Computed values

Q: What does DFT-PBEsol give for the (100) surface of CoCuLaP2 (space group #119) (film thickness 7.9 Å)?
A: The E_vac − E_F is 3.92 eV.

Q: What does r2SCAN+rVV10 give for the (110) surface of AlCrCu (space group #129) (film thickness 8.3 Å)?
A: The E_vac − E_F is 4.98 eV.

Q: What does DFT (LDA) give for the (100) surface of Hf2PdSi2 (space group #71) (film thickness 5.7 Å)?
A: The E_vac − E_F is 4.06 eV.

Task: estimate the BEEF-vdW result for the (110) surface of AgBi2CuIn2 (space group #22) (film thickness 4.8 Å) (remark: doubtful).
Answer: E_vac − E_F 4.18 eV

Task: estimate the optB88-vdW result for the (001) surface of AsRuTe (space group #14) (film thickness 8.8 Å).
Answer: E_vac − E_F 4.77 eV

Q: What does DFT-HSE06 give for the (001) surface of Ta4SiSe8 (space group F-43m) (5.2 Å film)?
A: The E_vac − E_F is 4.83 eV.

Q: What does DFT-HSE06 give for the (001) surface of Ag4CaP2 (space group #136) (film thickness 10.2 Å)?
A: The E_vac − E_F is 4.64 eV.

Task: estimate the DFT-r2SCAN result for the (100) surface of In5N2P2Sb (space group #119) (film thickness 5.9 Å).
Answer: E_vac − E_F 4.32 eV

Task: estimate the DFT-PBEsol result for the (001) surface of Cu4InPd7 (space group #2) (film thickness 13.2 Å).
Answer: E_vac − E_F 5.03 eV

Q: What does DFT (LDA) give for a (0001) film of NbCo3 (about 14 Å thick)?
A: The E_vac − E_F is 4.86 eV.

Task: estimate the DFT (LDA) result for the (100) surface of AsIn2Sb (space group #129) (film thickness 5.7 Å).
Answer: E_vac − E_F 4.56 eV

Task: estimate the DFT (LDA) result for the (11-20) surface of Y4PtZn2Al (space group R-3m) (5.0 Å film).
Answer: E_vac − E_F 2.64 eV

Q: What does DFT-r2SCAN give for the (110) surface of Nb3Ti (space group #225) (film thickness 4.6 Å)?
A: The E_vac − E_F is 4.45 eV.

Task: estimate the DFT-PBEsol result for the (0001) surface of Al3Ir (space group #194) (film thickness 3.9 Å).
Answer: E_vac − E_F 3.53 eV

Task: estimate the optPBE-vdW result for the (11-20) surface of CeCu2LiP2 (space group #164) (film thickness 5.9 Å).
Answer: E_vac − E_F 3.78 eV

Q: What does DFT-HSE06 give for the (001) surface of Au3Bi2In2 (space group #12) (film thickness 17.2 Å)?
A: The E_vac − E_F is 3.97 eV.

Q: What does DFT-r2SCAN give for the (100) surface of Ir2Si2Sr (space group #139) (film thickness 4.1 Å)?
A: The E_vac − E_F is 4.03 eV.

Q: What does GAM give for the (110) surface of BaIn2Y (space group #123) (film thickness 11.0 Å)?
A: The E_vac − E_F is 2.95 eV.

Task: estimate the r2SCAN+SOC result for the (11-20) surface of AuHf4N2Zn (space group #187) (film thickness 6.4 Å).
Answer: E_vac − E_F 3.38 eV

Q: What does DFT-r2SCAN give for the (110) surface of VNi2Al (space group Fm-3m) (10.1 Å film)?
A: The E_vac − E_F is 4.63 eV.

Task: estimate the DFT-r2SCAN result for the (001) surface of HgPd (space group #198) (film thickness 13.0 Å).
Answer: E_vac − E_F 4.47 eV

Q: What does DFT-r2SCAN give for the (110) surface of LiNi2Si (space group #225) (film thickness 9.7 Å)?
A: The E_vac − E_F is 4.04 eV.

Task: estimate the DFT (LDA) result for the (110) surface of MoTa4W (space group #123) (film thickness 6.8 Å).
Answer: E_vac − E_F 4.93 eV

Task: estimate the DFT-PBEsol result for a (100) film of CaMgGa2Al (about 11 Å thick, with In for the outermost Al).
Answer: E_vac − E_F 4.01 eV

Task: estimate the DFT (LDA) result for a sheet of HfPtSe3Te (space group C2/m) (2 layers).
Answer: E_vac − E_F 4.92 eV

Q: What does HSE03 give for the (010) surface of Ni5Si (space group #59) (film thickness 10.9 Å) (remark: doubtful: the cells may be in different spin or electronic states, so their differences needn't come from the stated change)?
A: The E_vac − E_F is 4.06 eV.

Q: What does DFT-r2SCAN give for the (001) surface of GeTe4Y5 (space group #87) (film thickness 12.0 Å)?
A: The E_vac − E_F is 2.98 eV.

Task: estimate the DFT-r2SCAN result for the (110) surface of GaNi2Ti (space group #123) (film thickness 6.4 Å).
Answer: E_vac − E_F 4.47 eV

Task: estimate the DFT-HSE06 result for the (11-20) surface of MnPdS2 (space group R-3m) (4.7 Å film).
Answer: E_vac − E_F 5.05 eV

Q: What does DFT-r2SCAN give for the (001) surface of CaPtGe (space group P213) (12.9 Å film)?
A: The E_vac − E_F is 3.83 eV.

Q: What does DFT-r2SCAN give for the (110) surface of FePt4Rh5 (space group #123) (film thickness 7.7 Å) (remark: not the ground state; doubtful)?
A: The E_vac − E_F is 5.23 eV.

Task: estimate the DFT-r2SCAN result for the (100) surface of IrLaMgSi2 (space group #119) (film thickness 8.2 Å).
Answer: E_vac − E_F 3.59 eV